{"formula": "gaseous TaO(OMe)3", "case": "name: trimethoxooxotantalum", "xc": "binary-encounter-Bethe (BEB) theory on Hartree-Fock orbitals with an ωB97M-V threshold", "remark": "not checked against measurements; Hartree-Fock's electronic state may differ from DFT's", "total electron-impact ionization cross section at 100 eV [Å²]": 17.4, "total electron-impact ionization cross section at 200 eV [Å²]": 14.6, "total electron-impact ionization cross section at 500 eV [Å²]": 8.99, "total electron-impact ionization cross section at 1000 eV [Å²]": 5.55}
{"formula": "Cl-terminated Si(100)-(2×1) (one Cl per dimer atom)", "case": "one impact of a neutral 50 eV Ar atom, incident along the normal, on a line that passes 0.51 Å from Cl 1.9 Å above the top and 0.27 Å from Si at the top, slab at 0 K, at the moment of the greatest force on the projectile", "xc": "r2SCAN+rVV10 on r2SCAN geometries", "remark": "not checked against measurements; one trajectory, not a mean", "PE vs. resting slab + distant projectile [eV]": 22.71}